When FePdPt3 [P-1] is calculated with DFT-PBEsol, the total magnetic moment per atom is 0.85 μ_B/atom.
When a (11-20) slab of ZrTi2CrN4 [R3m] (7.6 Å slab) is calculated with DFT-r2SCAN, the total magnetic moment per atom is 0.45 μ_B/atom.
We ran DFT-r2SCAN on La2Ag3GaAl4 [P-4m2] and found that its D(E) averaged from about 0.4 eV below to about 0.4 eV above EF is 0.435 states/eV per atom.
When a Fe-on-Cd substitution (FeCd) in rock salt CdS (substitution level 1/27) is calculated with DFT-r2SCAN, the a-axis lattice constant is 5.442 Å, the mean distance between the dopant and its 6 nearest neighbours is 2.558 Å and the per-atom volume change ΔV/V0 is -0.637 %.
We ran PET-OMat-S (machine-learned potential) on a sheet of In4Al3GaS6Se2 and found that its mixing energy relative to isostructural In2Ga2S3Se and In2Al2S3Se sheets is 4.997 meV/atom.
When a (0 0 1) slab of Al2NiLu [Cmcm] (13.5 Å slab) is calculated with DFT-HSE06, the calculated Eg is 0.00 eV.
We ran DFT-PBEsol on a (1 0 0) slab of GaPtLa2 [P2_1/m] (17.1 Å slab) and found that its calculated Eg is 0.00 eV.
When Ca8Sr3Ba3 [P-1] is calculated with DFT-r2SCAN, the D(E) averaged from about 0.4 eV below to about 0.4 eV above EF is 1.262 states/eV per atom.
We ran r2SCAN+rVV10 on SnSr2I6 [C2/m] (remark: doubtful: it includes the strain energy of another functional's geometry) and found that its formation energy from the elements is -1.72 eV/atom.
When the (100) surface of ScHfSn [P4/nmm] (6.3 Å film) is calculated with DFT-PBEsol, the specific surface energy is 1.72 J m-2.
When a (11-20) slab of SnFeLa2O6 [R-3] (11.6 Å slab) is calculated with r2SCAN+rVV10 (remark: not the ground state), the ionization energy is 5.10 eV.
We ran DFT-HSE06 on Rb4SbAsSn2H2 [Pm] and found that its ΔH_mix relative to Rb2SbSnH (P21/m) and Rb2AsSnH (P21/m) is 5.783 meV/atom.
We ran DFT-PBEsol on AlHgSCl [P3m1] (remark: doubtful: it relaxed to a cell whose proportions differ from the given one's by over 8%) and found that its bulk elastic modulus is 16 GPa.
We ran DFT-PBEsol on a neutral Cu interstitial in InGa3As4 [Pmm2] (32-atom cell) and found that its calculated highest occupied to lowest unoccupied eigenvalue gap is 0.000 eV.
We ran r2SCAN+D3(BJ)-ATM on a (1 0 1) slab of InAu2Mg3 [P4/mmm] (12.5 Å slab) (remark: doubtful: it includes the strain energy of another functional's geometry) and found that its specific surface energy is 1.11 J m-2.
We ran DFT-PBEsol on the neutral C interstitial (C_i) in Ir5CrMo2 [Amm2] (32 atoms/cell) and found that its D(E) averaged from about 0.4 eV below to about 0.4 eV above EF is 0.673 states/eV per atom.